Simulation summary

| formula | system | method | remark | smallest of the three pseudocubic lattice parameters [Å] | intermediate pseudocubic lattice constant [Å] | largest of the three pseudocubic cell lengths [Å] |
|---|---|---|---|---|---|---|
| t-HfO2 (space group P42/nmc) with 50% Zr placed in adjacent cation planes in turn, the planes perpendicular to b of the polar phase | Hf16Zr16O64 supercell, zero stress | DFT (LDA) | - | 5.017 | 5.017 | 5.107 |
| antipolar HfO2 (orthorhombic, Pbca, No. 61) with site occupancies of 12.5% Ta (cation) and 6.25% N (anion) | cell and ions relaxed to zero stress, single Hf28Ta4O60N4 SQS cell | r2SCAN+rVV10 | not checked against measurements | 4.975 | 5.042 | 5.205 |
| Gd,Ta co-doped antipolar orthorhombic Pbca ZrO2 with 12.5% Gd and 12.5% Ta on the cation sites | cell and ions relaxed to zero stress, single Zr24Gd4Ta4O64 SQS cell | DFT-PBEsol | not checked against measurements | 5.048 | 5.099 | 5.260 |
| Te-doped orthorhombic Pbcn HfO2 with 3.12% of cation sites doped | cell and ions relaxed to zero stress, single Hf31TeO64 SQS cell | DFT (r2SCAN) | not checked against measurements | 4.916 | 5.231 | 5.740 |
| tetragonal polymorph of HfO2 (P42/nmc) with 3.12% of its cation sites taken by In and 3.12% by Nb | cell and ions relaxed to zero stress, single Hf30InNbO64 SQS cell | hybrid DFT (HSE06) | not checked against measurements; the tetragonal cell is distorted, and is tetragonal only on average | 5.063 | 5.073 | 5.208 |
| P42/nmc tetragonal Hf0.5Zr0.5O2, Eu on 18.8% of cation sites, compensating O vacancies on 4.69% of O sites | cell and ions relaxed to zero stress, single Hf13Zr13Eu6O61 SQS cell | DFT-PBEsol | not checked against measurements; the tetragonal cell is distorted, and is tetragonal only on average; nearer to cubic than to tetragonal | 5.137 | 5.147 | 5.147 |
| tetragonal (P42/nmc) ZrO2 with N on 3.12% of the anion sites and H on 3.12% of the anion sites | Zr32O60N2H2 supercell, zero stress | DFT-PBEsol | not checked against measurements | 5.065 | 5.072 | 5.158 |
| antipolar orthorhombic (Pbca) ZrO2 with Te on 6.25% of the cation sites | stress-free, one quasi-random Zr30Te2O64 cell | DFT-PBEsol | not checked against measurements | 5.040 | 5.092 | 5.262 |
| co-substituted orthorhombic HfO2 (space group Pbcn, No. 60) with cation-site occupancies of 6.25% Al and 3.12% Ti and 1.56% of the O sublattice unoccupied to balance the charge | cell and ions relaxed to zero stress, single Hf29Al2TiO63 SQS cell | DFT (r2SCAN) | not checked against measurements | 4.879 | 5.181 | 5.688 |
| P42/nmc tetragonal ZrO2, Yb on 6.25% of cation sites, compensating O vacancies on 1.56% of O sites | cell and ions relaxed to zero stress, single Zr30Yb2O63 SQS cell | DFT (LDA) | not checked against measurements | 5.041 | 5.047 | 5.093 |
| scandium-doped ZrO2, antipolar orthorhombic phase (Pbca), 6.25% of cation sites doped, 1.56% of oxygen sites vacant as compensation | on a (001) polar-phase template at +1% epitaxial strain, in its own energetically favored orientation, one Zr30Sc2O63 quasirandom configuration | DFT (LDA) | not checked against measurements | 4.953 | 5.065 | 5.253 |
| tetragonal polymorph of HfO2 (P42/nmc) with 6.25% of its cation sites taken by In and 6.25% by Nb | cell and ions relaxed to zero stress, single Hf28In2Nb2O64 SQS cell | DFT-PBEsol | not checked against measurements; the tetragonal cell is distorted, and is tetragonal only on average | 5.061 | 5.065 | 5.194 |
| tetragonal P42/nmc phase of HfO2 with 6.25% Si on cation sites, the dopants filling neighbouring cation planes one after another, planes normal to the polar phase's c axis | Hf30Si2O64 supercell, zero stress | DFT-PBEsol | not checked against measurements; the tetragonal cell is distorted, and is tetragonal only on average | 5.020 | 5.046 | 5.187 |
| antipolar orthorhombic (Pbca) ZrO2 with Lu on 6.25% of the cation sites and Ta on 6.25% of the cation sites | stress-free, one quasi-random Zr28Lu2Ta2O64 cell | r2SCAN+rVV10 | not checked against measurements | 5.031 | 5.084 | 5.256 |
| polar orthorhombic (Pca21) Hf0.5Zr0.5O2 with Gd on 6.25% of the cation sites and compensating vacancies on 1.56% of the O sites | on a (111) polar-phase template at +1% epitaxial strain, in its own energetically favored orientation, one Hf15Zr15Gd2O63 quasirandom configuration | DFT (r2SCAN) | not checked against measurements | 5.094 | 5.129 | 5.302 |
| P21/c-phase ZrO2 with 12.5% of cation sites Y, 6.25% of cation sites Ti and 3.12% of O sites vacant to compensate charge | cell and ions relaxed to zero stress, single Zr26Y4Ti2O62 SQS cell | r2SCAN+rVV10 | not checked against measurements | 5.167 | 5.243 | 5.282 |
| monoclinic (P21/c) Hf0.5Zr0.5O2 with Mg on 3.12% of the cation sites and compensating vacancies on 1.56% of the O sites | stress-free, one quasi-random Zr16Hf15MgO63 cell | r2SCAN+rVV10 | not checked against measurements | 5.117 | 5.196 | 5.280 |
| P42/nmc tetragonal ZrO2, In on 6.25% of cation sites, compensating O vacancies on 1.56% of O sites | on a (111) polar-phase template at +2% epitaxial strain, in its own energetically favored orientation, one Zr30In2O63 quasirandom configuration | DFT-PBEsol | not checked against measurements; the tetragonal cell is distorted, and is tetragonal only on average | 5.112 | 5.113 | 5.228 |
| tetragonal (P42/nmc) ZrO2 with Al on 12.5% of the cation sites and compensating vacancies on 3.12% of the O sites, with the dopants filling adjacent cation planes in turn, normal to the polar phase's a axis | Zr28Al4O62 supercell, zero stress | DFT (r2SCAN) | not checked against measurements; the tetragonal cell is distorted, and is tetragonal only on average | 5.066 | 5.084 | 5.203 |
| Mo:ZrO2, monoclinic P21/c, with Mo on 12.5% and compensating vacancies on 6.25% of the cation sites | cell and ions relaxed to zero stress, single Zr26Mo4O64 SQS cell | r2SCAN+rVV10 | not checked against measurements | 5.089 | 5.196 | 5.323 |
| tetragonal P42/nmc phase of ZrO2 with Al (6.25% of cation sites) and Sc (6.25% of cation sites), charge-balanced by vacancies on 3.12% of the O sublattice | cell and ions relaxed to zero stress, single Zr28Al2Sc2O62 SQS cell | DFT (r2SCAN) | not checked against measurements; the tetragonal cell is distorted, and is tetragonal only on average | 5.087 | 5.093 | 5.174 |
| (Al, Ce)-codoped Hf0.5Zr0.5O2 in the antipolar Pbca structure (6.25% and 3.12% cation substitution, respectively, with compensating vacancies at 1.56% of O sites) | cell and ions relaxed to zero stress, single Zr15Hf14Al2CeO63 SQS cell | DFT (r2SCAN) | not checked against measurements | 5.027 | 5.067 | 5.228 |
| P42/nmc tetragonal HfO2, Ga on 18.8% of cation sites, compensating O vacancies on 4.69% of O sites | cell and ions relaxed to zero stress, single Hf26Ga6O61 SQS cell | hybrid DFT (HSE06) | not checked against measurements; the tetragonal cell is distorted, and is tetragonal only on average | 5.042 | 5.073 | 5.162 |
| strontium-substituted tetragonal HfO2 (P42/nmc) with a cation doping level of 6.25%, a compensating vacancy concentration of 3.12% of O sites and sequential dopant filling of adjacent cation layers parallel to (010) of the ferroelectric phase | Hf30Sr2O62 supercell, zero stress | DFT (LDA) | not checked against measurements; the tetragonal cell is distorted, and is tetragonal only on average | 5.057 | 5.063 | 5.063 |